Simulation summary

Formula	Case	Method	Remark	Thermodynamic threshold energy at 0 K [eV]
the gas-phase dissociative ionization e⁻ + RhCp(thf) → Rh(thf) + Cp⁺ + 2 e⁻	thf: tetrahydrofuran	ωB97M-V//ωB97X-D3(BJ)	not checked against measurements; a ground state's spin is unsure	11.72
ion-pair production in the gas phase (e + InH2(NH2) → InH(NH2)⁺ + H⁻ + e)	-	PBE0-D3(BJ)//ωB97X-D3(BJ)	not checked against measurements; a structure keeps a stray imaginary mode	8.98
gas-phase dissociative electron attachment e⁻ + GaMe2(NHtBu) → GaMe2 + NHtBu⁻	-	B2GP-PLYP-D3(BJ)//ωB97X-D3(BJ)	not checked against measurements	3.03
gas-phase ion-pair process e⁻ + Sc(OH)3 → Sc(OH)2⁺ + OH⁻ + e⁻	-	PBE0-D3(BJ)//ωB97X-D3(BJ)	not checked against measurements	9.67
the gas-phase dissociative ionization e⁻ + HfF4(OMe2) → HfF4⁺ + Me2O + 2 e⁻	-	PBE0-D3(BJ)//ωB97X-D3(BJ)	not checked against measurements	14.69
ion-pair production in the gas phase (e + HfOCl2 → HfOCl⁺ + Cl⁻ + e)	-	CCSD(T)//ωB97X-D3(BJ)	not checked against measurements	9.06
gas-phase ion-pair formation e⁻ + CoCp(CO) → Co(CO)⁺ + Cp⁻ + e⁻	-	CCSD(T)//ωB97X-D3(BJ)	not checked against measurements; some of this molecule's thresholds have a large triples correction	9.32
the gas-phase dissociative electron attachment e⁻ + RuEt(CO)2 → Ru(CO)2 + C2H5⁻	-	ωB97M-V//ωB97X-D3(BJ)	not checked against measurements	2.87